Calculated properties

At the LAK on r2SCAN geometries level, a Ga atom (bonded to 4 O; 3.50 Å from the defect) at interstitial H (charge -1; as a hydroxyl; nearest metals Zn at 2.3 Å, In at 2.5 Å, In at 2.6 Å, In at 3.0 Å and Ga at 3.5 Å) in underdense amorphous InGaZnO$_{4}$ of density 5.53 g/cm³ (remark: such values missed their lab check; a learned potential made the glass; metals trap two of the electrons, and in HSE06 such forms are almost never as stable as charge +1; includes a lasting rearrangement of the glass) shows a quadrupole coupling C_Q of ⁷¹Ga of -9.5 MHz.

At the rev-vdW-DF2//r2SCAN+rVV10 level, bis(ethylbenzene)molybdenum adsorbed on a full inhibitor layer of ethanol (bound by EtOH + OH* → C2H5O* + H2O; 5.4 per nm²) on amorphous Al2O3 with 7.2 OH per nm² (1.11 nm² cell) (remark: not checked against measurements; crowded by its periodic images; one patch of a glass that a learned potential made; the slab has a lower form) shows a molecular adsorption energy (negative if bound) of -0.66 eV.

According to B2GP-PLYP-D3(BJ)//ωB97X-D3(BJ), gaseous SiF(NH2) (name: amidofluorosilicon) (remark: not checked against measurements; the ion is at best metastable) has an adiabatic electron affinity of -0.34 eV and an anion vertical detachment energy of 0.46 eV.

According to PBEsol (partly with r2SCAN force constants) + T-matrix and Boltzmann transport, Mg-site Pt in B1 MgO (charge +2, no free-carrier scattering, 1e20 defects/cm³, 300 K, relaxation-time approximation) (remark: the same calculation in r2SCAN missed its lab check on dopants that give free carriers; the defect's scattering is probably a little low) has a phonon frequency (below which 50% of the heat is carried) of 7.0 THz and a phonon mean free path (below which 50% of the heat is carried) of 19 nm.

According to r2SCAN+rVV10, Gd-substituted Al$_{0.83}$Sc$_{0.17}$N in the rocksalt structure (Gd cation-site fraction 4.17%) (stress-free, one quasi-random Al38Sc8Gd2N48 cell) has an effective coordination number of Al of 5.8, a mean bond length of Al of 2.060 Å, an effective coordination number of Sc of 5.8, a mean bond length of Sc of 2.148 Å, an effective coordination number of Gd of 5.9 and a mean bond length of Gd of 2.235 Å.

At the r2SCAN + transition-state theory with r2SCAN vibrations level, Pd2 Si1 (P$\bar{6}$2m) (0.2 at.% excess Si) (remark: this method missed its lab check on diffusion in compounds; the crystal distorts easily, so it may depend on the cell; a lower path may exist) shows a Arrhenius activation energy at 300 °C of the net-transport (not tracer) diffusivity of Pd (in the basal plane) of 1.25 eV and an activation volume of the net-transport (not tracer) diffusivity of Pd (in the basal plane) of 0.50 atomic volumes.

At the r2SCAN with a full core hole level, an O atom (neighbours Ga at 1.94 Å (which has 5 O), Zn at 2.00 Å (4 O), Zn at 2.11 Å (5 O), In at 2.11 Å (5 O)) in amorphous In-Ga-Zn oxide (In:Ga:Zn = 1:1:4) (defect-free, quenched sample 1, 1 eV broadening, energy scale calibrated to ZnO's measured peak) (remark: such values missed their lab check; a learned potential made the glass) shows an onset of the O K-edge absorption (where the cross-section reaches 0.25 Mb) of 531.97 eV, a centroid of the O K-edge absorption (over 528 to 548 eV) of 538.72 eV, a peak energy of the O K-edge absorption (1st of 2 peaks) of 535.7 eV and a peak energy of the O K-edge absorption (2nd of 2 peaks) of 538.1 eV.

At the HSE level, GaN (wurtzite), Sc content 50% of all cation sites, Sc in alternate (0001) layers only (stress-free, Ga24Sc24N48 cell, single domain) (remark: the same calculation in r2SCAN+rVV10 missed its lab check) shows a piezoelectric constant d33 of 12.9 pm/V, a piezoelectric constant d31 of -4.9 pm/V, a piezoelectric constant d15 of -4.5 pm/V and a piezoelectric constant d33,f of a clamped film (along c) of 7.32 pm/V.

According to RPBE//r2SCAN+rVV10, the reaction Hf(NMe2)3* → Hf(NMe2)2* + NMe2* (further dissociation; following Hf(NMe2)4 → Hf(NMe2)3* + NMe2*; the grafted Hf is bonded to three O of the surface) on adsorbate-free monoclinic HfO$_{2}$($\bar{1}$11) (1.31 nm² cell) (remark: not checked against measurements) has an activation barrier of 1.60 eV and a reverse barrier of 0.19 eV.

According to ωB97M-V//ωB97X-D3(BJ), gaseous TaOBr (name: bromooxotantalum) (remark: a ground state's spin is unsure) has a Ta 5d share of the orbital emptied by vertical ionization of 84 %, a Br 4p share of the orbital emptied by vertical ionization of 8 %, a share of the orbital emptied by vertical ionization that lies outside the free atoms' occupied shells of 6 % and a root-mean-square radius of the orbital emptied by vertical ionization of 1.5 Å.

According to LDA, the tetragonal P42/nmc phase of ZrO$_{2}$ with La (12.5% of cation sites) and Ti (6.25% of cation sites), charge-balanced by vacancies on 3.12% of the O sublattice (stress-free, one quasi-random Zr26La4Ti2O62 cell) (remark: not checked against measurements; the tetragonal cell is distorted, and is tetragonal only on average) has a mean optical permittivity of 5.51.

According to RPBE, a regular Si-N bond near the interface of Si3N4 on the polar faces of GaN (1.1 Å into the amorphous Si3N4 from interface 2, the N face, (000-1), of GaN against Si3N4, total charge 0, reaction: Si-N + H2O → Si-OH + H-N) (remark: one path at one site in one model; the bonds that change differ from those named; an end point may not be fully relaxed; may include a change elsewhere in the stack; more than one step, with one saddle converged; the path dips below its end; not checked against measurements) has a reverse barrier of 1.33 eV.

At the r2SCAN+rVV10 level, atomic H adsorbed on fluorinated rutile SnO2(110), with 4.7 terminal F and 4.7 bridging F per nm² (coverage 0.78 per nm²) (remark: a self-trapped state could be lower; the gap nearly closes, so it's sensitive to the cell and method) shows a shortest bond from adsorbate H to surface F of 1.15 Å.

According to RPBE//r2SCAN+rVV10, the etch step (*Si)2(*SiH)SiF + HF(g) → (*Si)(*SiH)SiF2 + *SiH (HF breaking the Si-Si back bond; biaxially strained by +2%) on Si(100)-(2×1), with one H on each dimer atom (1.23 nm² cell) (remark: r2SCAN+rVV10 missed its lab check on barriers) has an activation barrier (from the adsorbed state) of 1.55 eV, a transition-state energy (relative to the separated reactants) of 1.46 eV and a reverse barrier of 1.89 eV.

At the PBE0-D3(BJ) level, the gas-phase reaction Ti(tBu)(NMe2)3 → TiH(NMe2)3 + Me2C=CH2 (remark: not checked against measurements) shows a reaction enthalpy at 298 K of 101.5 kJ/mol and a reaction entropy at 298 K and 1 bar of 181 J/(mol K).

According to LAK on r2SCAN geometries, an O atom (bonded to 1 In and 3 Zn; 3.09 Å from the defect) at an O vacancy holding one H (charge +1; as H on metal; the missing O was bonded to 1 In and 3 Zn; nearest metals Zn at 1.7 Å, In at 2.1 Å, Zn at 2.2 Å, Zn at 2.5 Å and Zn at 3.1 Å) in amorphous In-Zn oxide (In:Zn = 1:3) (remark: such values missed their lab check; a learned potential made the glass) has a quadrupole coupling C_Q of ¹⁷O of 2.23 MHz.

According to GGA-PBEsol, an isolated 0.64 nm thick (10$\bar{1}$0) slab of Co (P6$_{3}$/mmc) (6 atomic layers, both faces Co-terminated and cut 0.71 Å above the next layer) (remark: this method missed its lab check on elements' work functions) has a work function of 4.84 eV.

At the r2SCAN+rVV10//rev-vdW-DF2 level, the reaction 1/2 [IrCl3]2(g) + 3/14 Si3H8(g) → Ir(s) + 9/14 SiHCl3(g) + 15/14 HCl(g) (remark: this method missed its lab check, putting depositions too far uphill) shows an electronic reaction energy of -3.69 eV, a reaction free energy with each gas at 1 bar (200 °C) of -4.26 eV, a reaction free energy with each gas at 1 bar (300 °C) of -4.37 eV and a reaction free energy with each gas at 1 bar (400 °C) of -4.49 eV.

At the transition-state theory on HSE06-D3(BJ)//r2SCAN+rVV10 level, HfI4 adsorbed on a-WO$_{3}$ surface (4.1 OH nm⁻²) representing the native oxide of tungsten (1.46 nm² cell, gas at 10 Pa) (remark: not checked against measurements; one patch of a glass that a learned potential made) shows a log10 of the equilibrium fractional coverage by the intact molecule, ignoring reactions (250 °C) of 0.0.

At the CCSD(T)//ωB97X-D3(BJ) level, the gas-phase electron-impact dissociative ionization SnH(NH$_{2}$) + e⁻ → NH$_{2}$⁺ + SnH + 2e⁻ (remark: not checked against measurements) shows a thermochemical threshold energy at 0 K of 14.32 eV.

According to CCSD(T)//ωB97X-D3(BJ), the gas-phase dissociative electron attachment e⁻ + c-C2H4O → C2H3O (SMILES [CH]1CO1) + H⁻ (parent molecule: ethylene oxide) (remark: not checked against measurements) has a thermochemical threshold energy at 0 K of 3.70 eV.

At the r2SCAN+rVV10 level, cation-deficient wurtzite AlN with 2.08% of cation sites vacant to compensate Si on 6.25% of cation sites ((0001) film at -3% biaxial strain, one quasi-random Al44Si3N48 cell) shows a mean Bader charge of Al of 2.50 e, a mean Bader charge of Si of 3.18 e and a mean Bader charge of N of -2.49 e.

According to B2GP-PLYP-D3(BJ)//ωB97X-D3(BJ), the loss of CO from RuCl₂(CO)₄ to give RuCl₂(CO)₃ in the gas phase (remark: not checked against measurements) has a bond dissociation energy at 0 K of 1.21 eV.

According to HISS + one-dimensional multiphonon theory with HSE06 coupling, Ga-site Pt in wurtzite GaN (P6$_{3}$mc) (net spin 2 μB at charge -1 and 1 μB at charge -2) (remark: the carrier changes its orbital on the way; such values missed their lab check badly, and real capture can be far faster) has a direct multiphonon capture cross-section at 300 K (electron capture at charge -1) of 1e-16 cm².